Simulation summary

[r²SCAN] TiC (space group Fm-3m), Zn on Ti's site, rich limits set by the pure elements or spontaneous vacancies, ignoring other compounds (remark: not checked against measurements): defect formation energy of dissolved Zn, Ti-rich chemical potentials, bulk Zn reference = 5.13 eV, defect formation energy of dissolved Zn, C-rich chemical potentials, bulk Zn reference = 4.33 eV
[r²SCAN] amorphous InGaZnO4 (a-InGaZnO4), O atom (bonded to 1 In, 1 Ga and 2 Zn; 3.86 Å from the defect) at interstitial H (charge +1; as a hydroxyl; nearest metals Zn at 2.2 Å, In at 2.6 Å, Ga at 2.7 Å, In at 2.8 Å and Ga at 2.9 Å) (remark: not checked against measurements; a learned potential made the glass; without the cell's charged background, about 0.2 eV higher per unit of positive charge; with the core hole its sign may differ): O 1s BE shift (initial state only) vs. mean O BE of the defect-free film = 0.38 eV, O 1s BE shift (initial state only, same atom, defective minus pristine) = -0.12 eV